DFT results

With PW91, we obtain for a two-dimensional structure of Cl2Co (uniaxial ε = +1.5% along the shortest lattice translation) an IP of 6.30 eV. Calculations on a two-dimensional structure of ordered GeS0.5Se0.5 with DFT-HSE06 yield an IP of 4.50 eV. With DFT-PBEsol, we obtain for a two-dimensional structure of AsGaP2 (uniaxial ε = -0.75% along the shortest lattice translation) (remark: doubtful) an IP of 5.34 eV. With PBEsol+D3, we obtain for a two-dimensional structure of As2S3 (-2% in-plane uniaxial strain perpendicular to the shortest lattice vector) an IP of 5.47 eV. With optB88-vdW, we obtain for a two-dimensional structure of MoSe3TeW (remark: doubtful) an IP of 5.70 eV. Calculations on a sheet of WSSe with DFT-r2SCAN (remark: doubtful) yield an IP of 6.01 eV. With DFT-PBE, we obtain for a sheet of LaYGeI2 (-1.5% biaxial strain in its plane) (remark: doubtful) an IP of 4.78 eV. With rSCAN, we obtain for a two-dimensional structure of SSeTi an IP of 6.51 eV. Calculations on a two-dimensional structure of InSe (uniaxial ε = +1% along the shortest lattice translation) with DFT-HSE06 yield an IP of 5.82 eV. With DFT-PBEsol, we obtain for a sheet of ZrNBr (+2% biaxial strain in its plane) an IP of 6.35 eV. Calculations on a two-dimensional structure of CaCdCl4 with DFT-r2SCAN yield an IP of 8.45 eV. Calculations on a two-dimensional structure of Sb2Te3 with DFT-PBE yield an IP of 4.92 eV.